First-principles data

| Compound | Case | Method | Remark | Result |
|---|---|---|---|---|
| amorphous In2O3 | O atom (bonded to 4 In; 3.47 Å from the defect) at an O vacancy (charge 0; the missing O was bonded to 4 In; nearest metals In at 1.6 Å, In at 1.8 Å, In at 2.4 Å, In at 2.5 Å and In at 3.7 Å) | HSE06 on r2SCAN geometries | such values missed their lab check; a learned potential made the glass; the sign means little, as η is near 1 | ¹⁷O quadrupolar coupling constant C_Q -2.81 MHz |
| InGaZnO4 in the amorphous state | O atom (bonded to 1 In and 2 Ga; 2.91 Å from the defect) at interstitial H (charge -1; as H on metal; nearest metals Ga at 1.7 Å, Zn at 1.7 Å, Ga at 3.0 Å, In at 3.3 Å and Ga at 3.4 Å) | r²SCAN | such values missed their lab check; a learned potential made the glass; the structure isn't a minimum in HSE06; usually not the lowest form at this charge | ¹⁷O quadrupolar coupling constant C_Q 5.60 MHz; asymmetry ηQ of the quadrupole coupling tensor 0.84 |
| amorphous In-Ga-Zn-O (In:Ga:Zn = 2:1:1) | O atom (bonded to 3 In; 3.94 Å from the defect) at an O vacancy holding one H (charge -1; as H on metal; the missing O was bonded to 1 In, 1 Ga and 1 Zn; nearest metals In at 2.2 Å, In at 2.6 Å, Ga at 3.3 Å, Zn at 3.6 Å and Ga at 3.8 Å) | LAK on r2SCAN geometries | such values missed their lab check; a learned potential made the glass; it may ionize in a larger cell; metals trap two of the electrons, and in HSE06 such forms are almost never as stable as charge +1; includes a lasting rearrangement of the glass | ¹⁷O quadrupolar coupling constant C_Q 2.61 MHz |
| amorphous Ga-Zn oxide (Ga:Zn = 5:1) | O atom (bonded to 3 Ga at 1.88 to 1.97 Å), defect-free, quenched sample 1 | r²SCAN | such values missed their lab check; a learned potential made the glass | ¹⁷O quadrupolar coupling constant C_Q 4.90 MHz; asymmetry ηQ of the quadrupole coupling tensor 0.41 |
| amorphous In-Ga-Zn-O (In:Ga:Zn = 5:1:3) | O atom (bonded to 3 In and 1 Zn at 1.98 to 2.22 Å), defect-free, quenched sample 3 | HSE06 on r2SCAN geometries | such values missed their lab check; a learned potential made the glass | ¹⁷O quadrupolar coupling constant C_Q 1.80 MHz |
| amorphous In-Ga-Zn-O (In:Ga:Zn = 10:1:1) | O atom (bonded to 4 In at 2.18 to 2.36 Å), defect-free, quenched sample 2 | r2SCAN with semicore states | such values missed their lab check; a learned potential made the glass | ¹⁷O quadrupolar coupling constant C_Q -2.40 MHz |
| amorphous In-Ga-Zn oxide (In:Ga:Zn = 1:1:4) | O atom (bonded to 1 Ga and 3 Zn; 3.83 Å from the defect) at interstitial H (charge +1; as a hydroxyl; nearest metals Ga at 2.5 Å, Zn at 2.5 Å, Zn at 2.5 Å, Zn at 2.6 Å and Zn at 2.9 Å) | HSE06 on r2SCAN geometries | such values missed their lab check; a learned potential made the glass | ¹⁷O quadrupolar coupling constant C_Q 2.42 MHz |
| amorphous In-Ga-Zn oxide (In:Ga:Zn = 2:1:3) | O atom (bonded to 4 In; 3.79 Å from the defect) at an O vacancy holding one H (charge +1; as H on metal; the missing O was bonded to 2 In and 1 Zn; nearest metals Zn at 1.8 Å, In at 2.0 Å, In at 2.3 Å, In at 3.3 Å and Zn at 3.5 Å) | r²SCAN | such values missed their lab check; a learned potential made the glass | ¹⁷O quadrupolar coupling constant C_Q -1.55 MHz; asymmetry ηQ of the quadrupole coupling tensor 0.79 |
| amorphous In-Ga-Zn-O (In:Ga:Zn = 4:1:1) | O atom (bonded to 1 In, 1 Ga and 1 Zn; to 3 In and 1 Ga without the defect; 2.33 Å from the defect) at an O vacancy holding one H (charge -1; as H on metal; the missing O was bonded to 3 In and 1 Ga; nearest metals In at 1.6 Å, In at 1.7 Å, In at 2.5 Å, In at 3.3 Å and In at 3.4 Å) | r²SCAN | such values missed their lab check; a learned potential made the glass; it may ionize in a larger cell; metals trap two of the electrons, and in HSE06 such forms are almost never as stable as charge +1 | ¹⁷O quadrupolar coupling constant C_Q 2.89 MHz; asymmetry ηQ of the quadrupole coupling tensor 0.29 |
| amorphous InZnO_x (In/Zn = 1/1) | O atom (bonded to 3 In and 1 Zn; 3.78 Å from the defect) at interstitial H (charge -1; as H on metal; nearest metals In at 1.8 Å, In at 2.0 Å, In at 2.9 Å, In at 2.9 Å and In at 3.0 Å) | HSE06 on r2SCAN geometries | such values missed their lab check; a learned potential made the glass; usually not the lowest form at this charge | ¹⁷O quadrupolar coupling constant C_Q 2.46 MHz |
| amorphous In-Ga-Zn-O (In:Ga:Zn = 1:3:2) | O atom (bonded to 1 Ga and 3 Zn; 2.30 Å from the defect) at interstitial H (charge +1; as a hydroxyl; nearest metals Ga at 2.3 Å, Zn at 2.4 Å, Zn at 2.7 Å, Zn at 2.7 Å and Ga at 3.2 Å) | HSE06 on r2SCAN geometries | such values missed their lab check; a learned potential made the glass | ¹⁷O quadrupolar coupling constant C_Q 2.78 MHz |
| amorphous In-Ga-Zn-O (In:Ga:Zn = 4:2:3) | O atom (bonded to 2 In and 2 Ga at 1.85 to 2.29 Å), defect-free, quenched sample 4 | r2SCAN with semicore states | such values missed their lab check; a learned potential made the glass | ¹⁷O quadrupolar coupling constant C_Q 2.94 MHz |
| amorphous In-Ga-Zn-O (In:Ga:Zn = 1:2:1) | O atom (bonded to 2 In and 2 Zn; 3.65 Å from the defect) at an O vacancy (charge +2; the missing O was bonded to 1 In, 1 Ga and 1 Zn; nearest metals Zn at 2.1 Å, Ga at 2.7 Å, In at 2.9 Å, Zn at 3.4 Å and Ga at 3.5 Å) | LAK on r2SCAN geometries | such values missed their lab check; a learned potential made the glass; includes a lasting rearrangement of the glass | ¹⁷O quadrupolar coupling constant C_Q 1.36 MHz |
| amorphous In-Ga-Zn-O (In:Ga:Zn = 3:1:1) | O atom (bonded to 2 In and 2 Zn; 2.50 Å from the defect) at interstitial H (charge -1; as H on metal; nearest metals Zn at 1.6 Å, Zn at 1.7 Å, In at 2.6 Å, In at 2.7 Å and In at 3.5 Å) | r²SCAN | such values missed their lab check; a learned potential made the glass; usually not the lowest form at this charge; includes a lasting rearrangement of the glass | ¹⁷O quadrupolar coupling constant C_Q 2.43 MHz; asymmetry ηQ of the quadrupole coupling tensor 0.80 |
| amorphous In-Ga-Zn oxide (In:Ga:Zn = 3:2:1) | O atom (bonded to 2 In and 2 Ga at 1.83 to 2.57 Å), defect-free, quenched sample 2 | r2SCAN with semicore states | such values missed their lab check; a learned potential made the glass; the sign means little, as η is near 1 | ¹⁷O quadrupolar coupling constant C_Q -2.86 MHz |
| amorphous InZnO_x (In/Zn = 1/5) | O atom (bonded to 5 Zn at 2.04 to 2.13 Å), defect-free, quenched sample 1 | LAK on r2SCAN geometries | such values missed their lab check; a learned potential made the glass | ¹⁷O quadrupolar coupling constant C_Q 1.30 MHz |